Calculated properties

LDA gives Pb substituting for Ga in YScCu2Ga2 (P-3m1) (1 in 12) a density of states N(E) averaged over approximately EF ± 0.4 eV of 0.578 states/eV per atom. HSE06 predicts that a neutral Ni-on-Ge antisite defect in Ge1 Ni1 Y1 (No. 62) (24-atom supercell) has a density of states N(E) averaged over approximately EF ± 0.4 eV of 0.423 states/eV per atom. HSE06 gives Sb2 Sr1 (No. 11) a density of states N(E) averaged over approximately EF ± 0.4 eV of 0.160 states/eV per atom. SOGGA11 gives Lu substituting for Y in cubic Laves phase YCo2 (Fd-3m) (1 in 8) a density of states N(E) averaged over approximately EF ± 0.4 eV of 1.360 states/eV per atom, a degree of spin polarisation around EF of -49.93 %, a cell spin magnetic moment of 14.86 Bohr magnetons and a maximum site-projected spin moment of 1.088 Bohr magnetons. r2SCAN+SOC gives Ca2 Ge1 Zn3 (No. 26) a density of states N(E) averaged over approximately EF ± 0.4 eV of 0.335 states/eV per atom. HSEsol predicts that a Sn dopant on a Mo site in cubic perovskite BaMoO3 (1-in-8 replacement) has a density of states N(E) averaged over approximately EF ± 0.4 eV of 0.234 states/eV per atom. LDA predicts that a neutral Si self-interstitial in Au1 La1 Si3 Y1 (No. 69) (24-atom supercell) has a density of states N(E) averaged over approximately EF ± 0.4 eV of 0.345 states/eV per atom. r2SCAN predicts that Ba1 Hf1 Nb1 O6 Pb1 (No. 216) has a density of states N(E) averaged over approximately EF ± 0.4 eV of 0.324 states/eV per atom and a max. Γ phonon freq. (computed cell) of 780.0 cm⁻¹. PBEsol gives a neutral Sb self-interstitial in Pd1 Sb1 Sr1 (No. 194) (24-atom supercell) (remark: doubtful) a density of states N(E) averaged over approximately EF ± 0.4 eV of 0.383 states/eV per atom. BLYP predicts that Bi substituting for Ta in rock-salt TaC (Fm-3m) (1 in 27) has a density of states N(E) averaged over approximately EF ± 0.4 eV of 0.283 states/eV per atom. PBEsol predicts that neutral H in an interstitial position in C1 Sb2 Sc4 (No. 139) (35-atom supercell) has a density of states N(E) averaged over approximately EF ± 0.4 eV of 0.680 states/eV per atom. r2SCAN gives an In dopant on an Al site in Ti5Al2C3 MAX phase (x_In = 25%) a density of states N(E) averaged over approximately EF ± 0.4 eV of 0.324 states/eV per atom. HISS gives a neutral La vacancy defect (next to 3 Sb and 3 Te) in Bi1 La6 Sb3 Te2 (No. 2) (36-atom supercell) a density of states N(E) averaged over approximately EF ± 0.4 eV of 0.225 states/eV per atom. PBEsol gives Cu3 Ta4 (No. 191) a density of states N(E) averaged over approximately EF ± 0.4 eV of 0.807 states/eV per atom, a G_VRH of 93.04 GPa, a VRH-averaged elastic modulus E of 242.3 GPa, a stiffness matrix element C11 of 337.7 GPa, a stiffness matrix element C12 of 159.7 GPa and a stiffness matrix element C13 of 109.1 GPa. PBEsol predicts that Ba2SrAg2 (P4/mbm) has a density of states N(E) averaged over approximately EF ± 0.4 eV of 0.766 states/eV per atom. r2SCAN predicts that a Mg dopant on a Nb site in cubic niobium-three-tin (1-in-24 replacement) has a density of states N(E) averaged over approximately EF ± 0.4 eV of 0.917 states/eV per atom. HSE06 gives an Au dopant on an Al site (site 1 of 2) in Al4 C5 Zr2 (No. 166) (1-in-12 replacement) a density of states N(E) averaged over approximately EF ± 0.4 eV of 0.175 states/eV per atom. PBEsol predicts that a neutral Pd vacancy defect in Ag1 Au2 Ca4 Pd1 (No. 166) (32-atom supercell) has a density of states N(E) averaged over approximately EF ± 0.4 eV of 0.579 states/eV per atom. BEEF-vdW predicts that D019 WIr3 (No. 194) has a density of states N(E) averaged over approximately EF ± 0.4 eV of 0.579 states/eV per atom. PBEsol predicts that neutral H in an interstitial position in C1 Hf6 N2 (No. 162) (27-atom supercell) has a density of states N(E) averaged over approximately EF ± 0.4 eV of 0.652 states/eV per atom. HSE06 predicts that Co substituting for Si in Y5Si3 (P63/mcm) (1 in 12) has a density of states N(E) averaged over approximately EF ± 0.4 eV of 0.473 states/eV per atom. HISS predicts that a Zr dopant on a La site in La3 Ru2 (No. 167) (1-in-18 replacement) has a density of states N(E) averaged over approximately EF ± 0.4 eV of 0.392 states/eV per atom. HSE06 gives Bi substituting for Sc (site 2 of 2) in Sc6SiSe3S2 (C2/m) (1 in 18) a density of states N(E) averaged over approximately EF ± 0.4 eV of 0.343 states/eV per atom. MVS predicts that an As dopant on a Co site (6-fold site) in Co7 Ge6 Ti4 (No. 229) (1-in-14 replacement) has a density of states N(E) averaged over approximately EF ± 0.4 eV of 0.755 states/eV per atom, a degree of spin polarisation around EF of -12.83 % and a maximum site-projected spin moment of 1.176 Bohr magnetons.